{"compound": "Y2In (10-10) surface", "space_group": "P6_3/mmc", "system": "outermost layer YIn, subsurface 2 Y", "method": "r²SCAN", "outward displacement of the outermost Y atoms relative to the slab centre [angstrom]": 0.04, "outward displacement of the outermost In atoms relative to the slab centre [angstrom]": -0.15}
{"compound": "MgFeSi2O6 (001) surface", "space_group": "C2/c", "system": "outermost layer O, subsurface O, O and Si", "method": "r²SCAN+U", "site-projected magnetic moment of the outermost Fe atoms [Bohr magnetons]": 3.42}
{"compound": "ordered In0.75Al0.25N", "space_group": "Cm", "system": "indium vacancy, at (0.24, 0, 0.91), Wyckoff 2a", "method": "r²SCAN with HSE06 band edges", "remark": "further charges may be stable", "(+3/+2) defect level above the top of the valence band [eV]": 0.43, "(+3/+2) defect level below the bottom of the conduction band [eV]": 0.98, "(+2/+1) defect level above the top of the valence band [eV]": 0.72, "(+2/+1) defect level below the bottom of the conduction band [eV]": 0.69}
{"compound": "ordered MgTe0.5Se0.5", "space_group": "Cm", "system": "magnesium vacancy, at (0.23, 0, 0.74), Wyckoff 2a", "method": "r²SCAN+rVV10 with HSE06 band edges", "FWHM at 300 K of the luminescence from electron capture by a centre of charge -1 [eV]": 0.35}
{"compound": "zircon-type hafnium(IV) silicate", "system": "titanium–vacancy defect pair (Ti(Hf)–V(O))", "method": "PBE0", "remark": "some electrons of Ti_Hf–v_O(-3) may be the host's own", "(−2/−3) defect level above the top of the valence band [eV]": 7.35}
{"compound": "Ti2S3", "space_group": "R-3", "system": "(11-23) surface, ending in half a plane of Ti over 3 S", "method": "r²SCAN", "surface formation energy [J m-2]": 0.6}
{"compound": "CaCdSn2Se4", "space_group": "P2/m", "system": "F on Se's site, site 2n at 0.25 0.5 0.24, in the growth that favours it most", "method": "r²SCAN+rVV10 with HSE06 band edges", "formation energy in the +1 charge state with the Fermi level at the valence band maximum [eV]": 0.58, "formation energy in the 0 charge state with the Fermi level at the valence band maximum [eV]": 0.85, "formation energy in the -1 charge state with the Fermi level at the valence band maximum [eV]": 1.72}
{"compound": "Y2Te3", "space_group": "R-3m", "system": "I on Te's site, site 6c at 0 0 0.22", "method": "r²SCAN+rVV10 with HSE06 band edges", "remark": "further charges may be stable", "(+1/0) defect level above the top of the valence band [eV]": 1.48, "(+1/0) defect level below the bottom of the conduction band [eV]": 0.04}